Simulation summary

tetragonal TaNbO₅ (I4mm) / DFT-PBEsol / formation energy: -2.60 eV per atom
hexagonal La₂PtAgGe₂ (P6̄m2) / DFT-PBEsol / density of states within about 0.2 eV of the Fermi level: 0.607 states/eV per atom